Magnesium impurity atoms dissolved in HfC (Fm3̄m, cubic) (chemical potentials bounded by the elemental phases or spontaneous vacancy formation, competing compounds not considered) was studied in PBEsol on r2SCAN geometries (remark: not checked against measurements), where its activation energy for interstitial diffusion at equilibrium under Hf-rich conditions, referenced to the most stable site equals 5.54 eV and its activation energy for interstitial diffusion at equilibrium under C-rich conditions, referenced to the most stable site equals 6.75 eV.